Simulation summary

According to PBEsol+DMFT, Ti$_{2}$C (space group Pnma) has a largest screened d-shell local moment in the paramagnetic phase of 0.106 μ_B, an instantaneous d-shell moment (maximum over sites) of 1.571 μ_B and a quasiparticle mass enhancement of 1.139.
According to optB88-vdW, a (10$\bar{1}$0)-oriented surface of RhNiP (space group P$\bar{6}$2m) (20.4 Å film) (remark: doubtful: it includes the strain energy of another functional's geometry) has a surface energy of 1.64 J/m2.
According to MACE-MPA-0+D3(BJ) (machine-learned potential), Li2SeI6 (space group R-3) has a single-crystal elastic constant C44 of 5.86 GPa and a polycrystalline Poisson's ratio ν (Hill average) of 0.275.
At the DFT-r2SCAN level, a (010) surface slab of V$_{3}$W$_{3}$Cr$_{2}$ (about 8 Å thick ({110} on the underlying tetragonal axes), with Mo for the outermost V) shows a DOS near E$_{F}$ (about ±0.2 eV) of 0.753 states/eV per atom.
According to PET-OMat-S+D3(BJ) (machine-learned potential), Sn substituting for Bi (3-fold site) in CaBi2TiO6 (space group R3) (1 in 6) has a substitution energy E$_{sub}$ of 0.32 eV.
At the r2SCAN+rVV10 level, W$_{4}$ZrTiMo$_{2}$S$_{16}$ (space group Amm2) shows a crystal density of 5.849 g/cm³, an average distance from each atom to its closest neighbor of 2.415 Å, a lattice parameter a of 12.32 Å, a unit-cell parameter b of 6.452 Å, a c-axis length of 11.28 Å and a mean interatomic distance between titanium and its 6 nearest neighbouring atoms of 2.434 Å.
According to DFT-r2SCAN, a zinc substitutional on aluminum (next to 10 Al) in LaMnAl$_{11}$ (space group P$\bar{1}$) (1 in 22) has a substitution energy E$_{sub}$ of -0.13 eV.
At the DFT-HSE06 level, the (100) surface of HgZn2SSe2 (space group I-4m2) (8.0 Å film) shows a calculated minimum direct energy gap of 1.922 eV.
At the DFT-PBEsol level, FeCr$_{2}$Te$_{4}$ (space group C2/m) shows a DOS near E$_{F}$ (about ±0.4 eV) of 0.672 states/eV per atom, a degree of spin polarisation around E$_{F}$ of 22.32 % and a maximum atom-resolved spin moment of 2.901 μ_B.
According to DFT-HSE06, a (11$\bar{2}$0) surface slab of MgSn$_{2}$As$_{2}$ (about 8 Å thick (on the ordered crystal's own axes), with Ge for the outermost Sn) has a calculated band gap E$_{g}$ of 0.34 eV.
According to mBEEF, a (001)-oriented surface of Y$_{2}$Al$_{3}$Si$_{2}$ (space group C2/m) (19.3 Å film) has a DOS near E$_{F}$ (about ±0.2 eV) of 0.372 states/eV per atom.
According to r2SCAN+rVV10, a (100)-oriented surface of CdZnO$_{2}$ (space group Pna2$_{1}$) (11.8 Å film) has a valence band maximum below the vacuum level of 5.67 eV.
At the DFT-PBEsol level, Ga substituting for Al (next to 6 Al, 2 Ir and 5 Pd) in IrPd3Al4 (space group R3) (1 in 16) shows a substitution energy E$_{sub}$ of 0.56 eV.
According to HISS, an isolated sheet of Sn$_{2}$HfF$_{8}$ has a calculated maximum gap around the Fermi energy of 6.317 eV and a calculated E$_{LUMO}$ − E$_{HOMO}$ of 6.317 eV.
According to DFT-HSE06, Ca$_{2}$LaNbO$_{6}$ (space group C2/m) has a lattice parameter a of 9.943 Å, a unit-cell parameter b of 5.894 Å, a c-axis length of 5.785 Å, a crystal density of 4.763 g/cm³, an average distance from each atom to its closest neighbor of 2.097 Å and a mean interatomic distance between calcium and its 5 nearest neighbouring atoms of 2.390 Å.
At the DFT-r2SCAN level, a (10$\bar{1}$0)-oriented surface of TiCu$_{3}$ (space group P6$_{3}$/mmc) (9.2 Å film) shows an average distance from each atom to its closest neighbor of 2.480 Å, a film thickness (nucleus to nucleus) of 7.186 Å and a minimum interatomic distance of 2.429 Å.
According to HSE06+D3(BJ), Sc$_{2}$Sb$_{2}$S$_{3}$Se$_{3}$ (space group R3m) has a calculated maximum gap around the Fermi energy of 1.598 eV and a calculated E$_{LUMO}$ − E$_{HOMO}$ of 1.598 eV.
According to DFT-r2SCAN, Ag5Cu4 (space group C2/m) has a DOS near E$_{F}$ (about ±0.4 eV) of 0.286 states/eV per atom.
At the HISS level, CsScCdBr$_{6}$ (space group P312) (remark: doubtful) shows a hole effective mass (harmonic mean over directions) of 3.865 mₑ.
At the PBEsol+SOC level, a (110)-oriented surface of Zr$_{2}$FeIn (space group P4/mmm) (6.7 Å film) (remark: doubtful) shows a maximum atom-resolved spin moment of 0.438 μ_B.
At the DFT-r2SCAN level, a (110)-oriented surface of LaCuO$_{3}$ (space group Pbcm) (7.6 Å film) shows a conduction band minimum below the vacuum level of 3.60 eV.
According to DFT-PBEsol, MgCuPI (space group Pmm2) has a heat of formation of -0.28 eV/atom.
According to HISS, a (110)-oriented surface of Zr$_{2}$CoNiSb$_{2}$ (space group I$\bar{4}$2d) (6.4 Å film) has a calculated band gap E$_{g}$ of 0.00 eV.
At the DFT-PBEsol level, HfMoSi (space group Pnma) shows a DOS near E$_{F}$ (about ±0.4 eV) of 0.454 states/eV per atom.
At the DFT-PBEsol level, a neutral indium-on-aluminum antisite (site 2 of 7) in InAl$_{7}$P$_{6}$As$_{2}$ (space group Cm) (32-atom cell, from the pure elements) shows a formation energy E$_{f}$ of 0.72 eV.
According to DFT-HSE06, an isolated sheet of GeSe (remark: doubtful) has a conduction band minimum below the vacuum level of 3.11 eV.
According to DFT-HSE06, a (100)-oriented surface of LaAu$_{2}$Zn$_{2}$ (space group I4/mmm) (8.2 Å film) has a workfunction of 3.61 eV.
According to DFT-PBEsol, Zn$_{2}$ZrF$_{8}$ (space group C2/m) has an elastic Debye temperature θ$_{D}$ of 334.5 K.
At the DFT-HSE06 level, a gallium substitutional on indium in Ag$_{5}$In (space group R32) (1 in 4) shows a DOS near E$_{F}$ (about ±0.4 eV) of 0.227 states/eV per atom.
According to DFT-r2SCAN, Au$_{3}$In (space group Pm$\bar{3}$m) (remark: doubtful) has a DOS near E$_{F}$ (about ±0.4 eV) of 0.330 states/eV per atom.
According to TASK, a (110) surface slab of KNa$_{2}$P (about 8 Å thick (on the ordered crystal's own axes)) has a calculated band gap E$_{g}$ of 1.70 eV.
At the mBEEF level, the (11-20) surface of RbIrPoO6 (space group P312) (5.5 Å film) shows a valence band maximum below the vacuum level of 6.10 eV.